Crystal	Case	Functional	Remark	Result
a-InGaO (In:Ga = 1:5)	O atom (bonded to 3 Ga at 1.85 to 1.99 Å), pristine structure from quench run 7	r2SCAN	such values missed their lab check; a learned potential made the glass	C_Q (e²qQ/h) of ¹⁷O 6.51 MHz; η (EFG) 0.48
a-InGaO (In:Ga = 2:1)	O atom (bonded to 3 In and 1 Ga; 2.76 Å from the defect) at an O vacancy (charge 0; the missing O was bonded to 3 In; nearest metals In at 1.6 Å, In at 1.9 Å, In at 2.3 Å, In at 3.3 Å and In at 3.5 Å)	HSE06 on r2SCAN geometries	such values missed their lab check; a learned potential made the glass	C_Q (e²qQ/h) of ¹⁷O -2.53 MHz